K2Al3 (space group I4/mmm), same cell size and shape as K2In3 by HSE → calculated smallest valence-to-conduction band gap at the same k-point 0.526 eV
CoFe (space group C2/m) by mBEEF → magnetic moment 2.11 μB/atom; vs measured: CoFe (CuZn type, Pm-3m): saturation moment per atom = 2.35 μB (0 K, ordered state)
NaTaO2 (space group P63/mmc) by DD-r2SCANH → calculated band-gap energy 2.56 eV
tungsten(VI) sulfide (space group P-421m) by PET-OMAD-S (machine-learned potential) → cell volume per atom 25.0 Å3/atom
delafossite copper aluminum dioxide (space group R-3m), uniaxially strained by +1% along [0001] by GGA-PBEsol → calculated smallest valence-to-conduction band gap at the same k-point 2.531 eV
Ba2C2Br (space group C2/c), same cell size and shape as Ba2C2I by r²SCAN → mean density of states in a window of roughly ±0.2 eV centred on EF 0.461 states/eV per atom
USbAsO6, free-standing 2D crystal, in-plane εxx = εyy = +2% by r²SCAN → calculated band-gap energy 2.28 eV
WNi2 (space group I4/mmm), same cell size and shape as NbNi2 by HSE → calculated band-gap energy 0.00 eV
ordered Li2ScAlSe1.5S2.5 (space group P1) by GGA-PBEsol → enthalpy of formation -1.34 eV atom⁻¹
CrFe2Ni5 (space group I4/mmm), -3% biaxial strain in the (001) plane, other dimensions held by GGA-PBEsol (remark: doubtful) → mean nearest-neighbour (NN) spacing 2.389 Å, shortest bond length from Fe to its first coordination sphere 2.389 Å, maximum first-shell Fe–neighbour separation r_max 2.448 Å
Cu2ZnSnSe2Te2 (space group P1), P1 chemical order, 67% hetero-pairs by PET-OMat-S (machine-learned potential) → cell volume per atom 26.5 Å3/atom
Fe5Co2Pt2Ni (space group P4mm), (100) biaxial strain, ε = +2.4% by SevenNet-l3i5 (machine-learned potential) → E(ε) − E(0) 7.819 meV/atom, average in-plane stress (tensile positive) 4.505 GPa
Mg2Fe3Al (space group R-3m) by BLYP → magnetic moment 0.95 μB/atom
Cs3SbO4 (space group Imm2) by BEEF-vdW → enthalpy of formation -1.63 eV atom⁻¹
Ga5NPAs3 (space group Cm) by PET-OMat-S+D3(BJ) (machine-learned potential) → incompressibility 80 GPa
Ru6Ga5Sn (space group Cmmm) by PET-OMat-S (machine-learned potential) → Voigt–Reuss–Hill shear modulus 76.49 GPa, Hill-averaged Young's modulus 202.5 GPa, isotropic Poisson ratio (VRH) 0.324, longitudinal acoustic velocity (polycrystalline average) 5.339 km s⁻¹, vt (polycrystal) 2.726 km s⁻¹, Debye characteristic temperature from elastic data 373.4 K